Computed values

Task: estimate the r2SCAN result for vanadium(IV) oxide(R) (under biaxial strain of -0.75% in the (110) plane).
Answer: out-of-plane strain normal to (110) 0.280 %

Task: estimate the HSE06 result for ordered Cd0.25Zn0.75Se (P-4m2) (under biaxial strain of +0.75% in the (110) plane).
Answer: out-of-plane strain normal to (110) -0.922 %

Q: What does r2SCAN give for Au1 Pd1 Ti1 (I4mm) (under biaxial strain of -1% in the (110) plane)?
A: The out-of-plane strain normal to (110) is 0.661 %.

Task: estimate the r2SCAN result for Lu1 Mg1 N1 O1 (P4/mmm) (under biaxial strain of +3% in the (110) plane).
Answer: out-of-plane strain normal to (110) -1.464 %